Simulation summary

## cubic CaSiO₃ perovskite (Pm3̄m)
PBEsol results
hole mass (harmonic mean over directions): 0.867 m_e

## PbZrF₆ (Cmme)
HLE16 results
remark: doubtful
hole mass (harmonic mean over directions): 1.137 m_e

## Fe₂P₂O₇ (P2₁/c)
r2SCAN results
remark: doubtful
hole mass (harmonic mean over directions): 8.650 m_e

## AlB₄P₅ (Imm2)
BEEF-vdW results
remark: doubtful
hole mass (harmonic mean over directions): 0.384 m_e

## MgAuCl₃ (R3̄)
PBEsol results
remark: doubtful
hole mass (harmonic mean over directions): 7.549 m_e

## C₆H₂F₄O₂ (P2₁/c)
GLLB-SC results
remark: doubtful
hole mass (harmonic mean over directions): 8.783 m_e

## GaBiTa₂O₈ (Cm)
LDA results
hole mass (harmonic mean over directions): 1.391 m_e

## Ga₂SeSTe (Cc)
LAK results
remark: doubtful
hole mass (harmonic mean over directions): 1.804 m_e

## PbC₂O₄ (C2/c), +0.8% biaxial strain in the (010) plane
rev-vdW-DF2 results
remark: doubtful
hole mass (harmonic mean over directions): 1.760 m_e

## C₅₁H₃₃Cl₃O₄S₄ (P1)
LDA results
hole mass (harmonic mean over directions): 4.375 m_e

## MgTiCl6 (P3)
PBEsol results
hole mass (harmonic mean over directions): 1.636 m_e
energy relative to the R-3 order: 21.64 meV/atom

## Li₂CrBr₄ (C2/m), +1.6% biaxial strain in the (010) plane
PBEsol results
hole mass (harmonic mean over directions): 3.659 m_e
largest spin moment on one atom: 3.393 μB
energy relative to the unstrained cell: 1.151 meV/atom
mean in-plane stress, positive in tension: 0.578 GPa